Simulation summary

According to PBEsol+D3, a sheet of BiSbTe2Se (remark: doubtful: it includes the strain energy of another functional's geometry) has an energy of mixing from BiSbTe3 and BiSbSe3 as such sheets of 20.92 meV/atom.